Simulation summary

| compound | space group | system | method | remark | result |
|---|---|---|---|---|---|
| polar orthorhombic (Pca21) HfO₂ with Si on 6.25% of the cation sites | - | (001) film at 0% biaxial strain, one quasi-random Hf30Si2O64 cell, uniform polarization reversal with oxygen crossing the cation planes, through Pbcm | HSE06 on r²SCAN+rVV10 geometries | - | theoretical energy band gap (at the transition state) 5.68 eV |
| PtSi | Pnma | free-standing 0.54 nm thick (010) film, 3 atomic layers, 300 K, current along [001] | r²SCAN | not checked against measurements | ballistic conductance per unit width G/W 3.14 G₀/nm; ballistic conductance per unit area 0.449 ×10¹⁵ S/m²; ballistic conductance per unit area normalised by its bulk value 1.15; σ/σ_bulk in the constant relaxation time approximation with τ = τ_bulk 0.722 |
| gas-phase reaction Sn(CF3)Cl3 → SnCl3 + CF3 | - | - | CCSD(T)//PBE0-D3(BJ) | - | reaction enthalpy for bond cleavage at 298 K 240.5 kJ/mol |
| adsorbed CH₃CH(CH)NCHCH on Ni–Si-terminated NiSi(010) (lattice constants ordered b < a < c) | - | - | r²SCAN+rVV10//rev-vdW-DF2 | the same calculation in rev-vdW-DF2 missed its lab check | reaction energy to form it from the gases CH₄, NH₃ and H₂ 4.42 eV |
| Ru (0001), bare | - | HfI4 adsorbed on a full inhibitor layer of pyridine (bound by pyridine → pyridine*; 2.5 per nm²), less one molecule per cell,, 1.57 nm² cell, gas at 10 Pa | transition-state theory on rev-vdW-DF2//r²SCAN+rVV10 | not checked against measurements; the inhibitors move aside, over an unknown barrier; with estimated vibrations | log₁₀ of the equilibrium fractional surface coverage of the undissociated molecule at 250 °C, reactions excluded 0.0 |
| HfZrO4 | Pc | C on O's site, polar orthorhombic phase, Hf and Zr in alternate (001) planes, charge -1, spin 1/2, on the O site with 2 Hf and 2 Zr at a mean 2.19 Å, about C1 symmetry, nucleus: O with 2 Hf at 2.08 to 2.11 Å and 1 Zr at 2.14 Å, 4.27 Å from the atom with the most spin | HSE | this charge is never the stable one | ¹⁷O HFC principal value Aii (lowest in magnitude) -7.11 MHz; ¹⁷O principal hyperfine coupling constant (middle by magnitude) -7.16 MHz; largest-magnitude principal value of the ¹⁷O hyperfine tensor -15.2 MHz; core-polarization contribution to the ¹⁷O isotropic hyperfine coupling constant 2.12 MHz |
| amorphous InGaZnO4 | - | Ga atom (bonded to 4 O; to 5 O without the defect; 2.31 Å from the defect) at interstitial H (charge -1; as a hydroxyl; nearest metals Ga at 2.3 Å, Ga at 2.5 Å, Zn at 2.8 Å, In at 2.9 Å and In at 3.0 Å) | HSE06 on r²SCAN geometries | such values missed their lab check; a learned potential made the glass; it may ionize in a larger cell; metals trap two of the electrons, and in HSE06 such forms are almost never as stable as charge +1; includes a lasting rearrangement of the glass | ⁷¹Ga quadrupole coupling C_Q (eQV_zz/h) 19.5 MHz |
| bare (100)-oriented copper surface | - | ordered monolayer of the sulfonic acid C18H38O3S (R-SO3H → RSO3* + ½ H2, R = octadecyl), 4.51 molecules per nm², 2 per cell | rev-vdW-DF2 | - | number of gauche dihedrals in the tail chains 0 per cell; mean number of adsorbate–substrate bonds 3 per molecule; average O–Cu bond length (molecule–surface) 2.11 Å |